Ta(N(CH3)2)5(NH2) adsorbed on N-terminated ε-TaN(10-11) / rev-vdW-DF2 (remark: some starts fell apart, so it may be short-lived) / shortest interfacial Ta–N bond, adsorbate Ta to surface N: 2.48 Å / d_min(Ta_ads-Ta_surf): 3.26 Å / shortest interfacial N–Ta bond, adsorbate N to surface Ta: 2.24 Å / shortest interfacial H–Ta bond, adsorbate H to surface Ta: 2.24 Å / d_max(Ta-N) within the adsorbate: 2.50 Å / d_max(C-N) within the adsorbate: 1.48 Å